Calculated properties

Mg2CdZnS4 (Cm)
functional: DFT-r2SCAN
electron effective mass: 0.22 m₀

Mg6Zn2Te7Se (Imm2), -2.25% (001) biaxial strain
functional: SevenNet-0 (machine-learned potential)
volume per atom: 27 Å³/atom

hafnium zirconium titanium oxide HfZrTi2O8 (Cmm2), uniaxial strain ∥ [100]: -0.5%
functional: DFT-r2SCAN
remark: doubtful
electron effective mass: 3.82 m₀

zirconium rhodium aluminum arsenide Zr2Rh4AlAs (R-3m)
functional: DFT-r2SCAN
volume per atom: 16 Å³/atom

InGaAl2O6 (R3), -3.6% biaxial strain in the (0001) plane, other dimensions held
functional: DFT-PBE
calculated Eg^dir: 3.617 eV

tantalum ruthenium nickel silicide Ta2RuNiSi2 (R-3m)
functional: DFT-PBE
calculated band-gap energy: 0.0 eV

indium sulfide InS (P63/mmc), wurtzite input cell
functional: PBE+D3(BJ)
average DOS within approximately ±0.2 eV of the Fermi level: 0.486 states/eV per atom
average vF: 5.690 10⁵ m/s
total-energy difference E − E_P63/mmc: 188.7 meV atom⁻¹

WMo3S6Se2 (Pmm2), shear strain of +3.6% between the [100] and [001] directions
functional: PBE+rVV10L
calculated band-gap energy: 0.9 eV

titanium sulfide Ti5S8 (C2/m), +1.2% (001) biaxial strain
functional: DFT-r2SCAN
volume per atom: 18 Å³/atom

Cu5FBr4 (I4/mmm), at 3 GPa
functional: DFT-PBEsol
calculated band-gap energy: 0.0 eV

cesium yttrium silver fluoride Cs2YAgF6 (Fm-3m), +1.5% (110) biaxial strain
functional: DFT-r2SCAN
energy relative to the unstrained structure: 1.456 meV atom⁻¹
avg. in-plane stress (+ = tension): 0.779 GPa

PdSeS (Pca21), -0.8% (001) biaxial strain
functional: rev-vdW-DF2
avg. in-plane stress (+ = tension): -0.892 GPa